First-principles data

CuTiHf (space group #107) was studied in r²SCAN, where its formation energy equals -0.12 eV/atom.
ScPdZnSn (space group F-43m) was studied in r²SCAN, where its formation energy equals -0.57 eV/atom.